r2SCAN meta-GGA gives BeAs2O6 (space group P-31m) an electronic permittivity of 3.87, a lowest optical vibration at Γ of -250 cm⁻¹ and a highest vibration at Γ, with the longitudinal shift of 814 cm⁻¹.